First-principles data

I₂Pb, ultrathin sheet, in-plane ε_xx = ε_yy = +1%; PBE0@PBE; IP 7.2 eV
BiSbSeTe₂, ultrathin sheet; PW91 (remark: doubtful); IP 5.2 eV
CrSBr, sheet; PBE; IP 5.9 eV
GeSc₄Se₄SnTe₄, ultrathin sheet; PBE (remark: doubtful); IP 4.9 eV